First-principles data

DFT-HSE06 gives CaFePtSi2 [I-4m2] a volume of 16.0 Å³/atom. PBEsol0+SOC gives In3GaAlN5 [R3m, rhombohedral] a volume of 13.3 Å³/atom. PET-MAD-S 1.6 (machine-learned potential) predicts that Sc2InAlN4 [R-3m, rhombohedral] has a volume of 10.9 Å³/atom. SevenNet-0 (machine-learned potential) predicts that Mg2InBi [P4/mmm] has a volume of 25.6 Å³/atom.